1. Si(100)-(2×1):H with one H on each dimer atom, etch step (*Si)2(*SiH)SiH + HBr(g) → (*Si)2SiHBr + *SiH2 (HBr breaking the Si-Si dimer bond), 1.18 nm^2 surface supercell: rev-vdW-DF2//r2SCAN+rVV10 (remark: not checked against measurements) adsorption energy before reaction (negative if bound) -0.13 eV, energy of the product relative to the separated reactants -0.92 eV
2. OH-covered a-SiO₂ with 4.1 OH nm⁻², reaction OH* + EtSH → SEt* + H2O (surface group's replacement), periodic surface cell, 1.45 nm²: ωB97M-V//r2SCAN+rVV10 (remark: not checked against measurements; one patch of a glass that a learned potential made) adsorption energy before reaction (negative if bound) -0.74 eV, reaction energy ΔE, separated reactants → separated products 0.68 eV, energy change from the separated reactants to the separated products, at the energetically preferred site found 0.37 eV, reaction energy from separated reactants to adsorbed products, before desorption 0.28 eV, desorption energy of the volatile product 0.40 eV
3. Si0.5Ge0.5(100)-(2×1), with one H on each dimer atom, etch step (*Si)2(*SiH)Ge(OH) + H2O(g) → (*Si)2Ge(OH)2 + *SiH2 (H2O breaking the Ge-Si dimer bond), at the Ge that starts bonded to O at 1.81, Si at 2.40, Si at 2.42 and Si at 2.46 Å, whose 2.46 Å bond breaks, 1.22 nm² cell: HSE06-D3(BJ)//r2SCAN+rVV10 with a ωB97M-V cluster correction (remark: not checked against measurements; one random arrangement of the alloy) reactant adsorption energy (negative if bound) -0.48 eV, energy change on forming the product from the separated reactants -0.39 eV